crystal; space group; system; functional; remark; result
LaY2NC2; P-3m1; -2% biaxial strain in the (0001) plane; r2SCAN-L; -; "density of states within about 0.2 eV of the Fermi level 1.080 states/eV per atom; energy relative to the unstrained cell 11.13 meV/atom; mean in-plane stress, positive in tension -5.070 GPa"
BaPdZn2Si; I4mm; -; AM05; -; density of states within about 0.2 eV of the Fermi level 0.462 states/eV per atom
CuAu-type NbIr; -; -1.6% biaxial strain in the (110) plane; DFT (PBEsol); -; "density of states within about 0.2 eV of the Fermi level 0.771 states/eV per atom; mean Fermi velocity 6.316 10⁵ m/s; energy relative to the unstrained cell 8.422 meV/atom; mean in-plane stress, positive in tension -5.430 GPa"
ordered InP0.25Sb0.75; Amm2; on the lattice of Ga4PSb3; DFT (PBEsol); doubtful: the cells may differ in a second way, such as a distortion that only some of them made, so their differences needn't come from the stated change; density of states within about 0.2 eV of the Fermi level 0.032 states/eV per atom
TiTe2S; P2_1/m; -; r2SCAN+D3(BJ)-ATM; -; density of states within about 0.2 eV of the Fermi level 0.244 states/eV per atom
MgPt2; P-62m; -; WC; -; density of states within about 0.2 eV of the Fermi level 0.454 states/eV per atom
Ta6AgSn; Pm-3; -; DFT (PBEsol); doubtful: the average over energy may be far from the value at the Fermi level itself, and can even change the other way; density of states within about 0.2 eV of the Fermi level 1.431 states/eV per atom
2H-NbSe2; P63/mmc; +4.5% biaxial strain in the (0001) plane, other dimensions held; HSE06+D3(BJ); -; "density of states within about 0.2 eV of the Fermi level 0.840 states/eV per atom; energy relative to the unstrained cell 55.06 meV/atom; mean in-plane stress, positive in tension 8.556 GPa"
Ru2IrSi3; P4/mmm; -; rev-vdW-DF2; -; density of states within about 0.2 eV of the Fermi level 0.544 states/eV per atom
Mo2N; P-31m; -; DFT (r2SCAN); -; density of states within about 0.2 eV of the Fermi level 0.629 states/eV per atom
InGa2SbAs4; Pmm2; on the lattice of InGa2AlAs4; AM05; -; density of states within about 0.2 eV of the Fermi level 0.346 states/eV per atom
Zr3O; P6_322; -; r2SCAN-L; -; density of states within about 0.2 eV of the Fermi level 0.685 states/eV per atom
LaScPt2Zn; I-4m2; +3% biaxial strain in the (001) plane, other dimensions held; WC; -; density of states within about 0.2 eV of the Fermi level 0.767 states/eV per atom
ScCo4Zn; F-43m; +1.5% uniaxial strain along [111]; r2SCAN+rVV10; -; "density of states within about 0.2 eV of the Fermi level 0.954 states/eV per atom; spin polarisation near the Fermi level -54.05 %; largest spin moment on one atom 1.747 μB; energy relative to the unstrained cell 1.176 meV/atom; uniaxial stress, positive in tension 2.138 GPa"
Hf2ZnN; P6_3/mmc; -; SG4; -; density of states within about 0.2 eV of the Fermi level 0.383 states/eV per atom
ZrFe4Pd; F-43m; -; r2SCAN+SOC; -; "density of states within about 0.2 eV of the Fermi level 0.755 states/eV per atom; largest spin moment on one atom 2.610 μB; largest orbital moment on one atom, in size 0.045 μB"
CaNiCuSi; P6_3mc; -; DFT (r2SCAN); -; density of states within about 0.2 eV of the Fermi level 0.376 states/eV per atom
Mo2CSi; P6_3/mmc; on the lattice of Ti2CSi; PBEsol+SOC; -; density of states within about 0.2 eV of the Fermi level 0.640 states/eV per atom
NbRuIrCo; Pmmm; +0.8% biaxial strain in the (001) plane; hybrid DFT (HSE06); -; "density of states within about 0.2 eV of the Fermi level 0.470 states/eV per atom; mean Fermi velocity 5.901 10⁵ m/s; energy relative to the unstrained cell 2.844 meV/atom; mean in-plane stress, positive in tension 4.167 GPa"
ordered WSi0.5Ge1.5; Amm2; -; WC; -; density of states within about 0.2 eV of the Fermi level 0.231 states/eV per atom
SrCuZnGa2; I-4m2; -; r2SCAN+SOC; -; density of states within about 0.2 eV of the Fermi level 0.422 states/eV per atom
SrMgCuSi2; I-4m2; -; DFT (r2SCAN); -; "density of states within about 0.2 eV of the Fermi level 0.224 states/eV per atom; Drude plasma energy (mean over directions) 4.324 eV; Drude plasma energy (in the basal plane) 4.477 eV; Drude plasma energy (along c) 4.000 eV; resistivity times mean free path, ρλ (mean over directions) 21.00 10⁻¹⁶ Ω m²; resistivity times mean free path, ρλ (in the basal plane) 20.42 10⁻¹⁶ Ω m²"
In3Ga2P3Bi2; R3m; -; hybrid DFT (HSE06); -; density of states within about 0.2 eV of the Fermi level 0.165 states/eV per atom
Pd2Ag2Al; I4/mmm; -; LDA+SOC; -; density of states within about 0.2 eV of the Fermi level 0.275 states/eV per atom